According to LDA, Pd$_{3}$Mn$_{3}$Si$_{2}$Ge (P$\bar{6}$, no. 174) (remark: doubtful: the cell and its end members may not have kept one structure) has an energy of mixing from MnPdGe and MnPdSi in the P-62m structure of -6.429 meV/atom.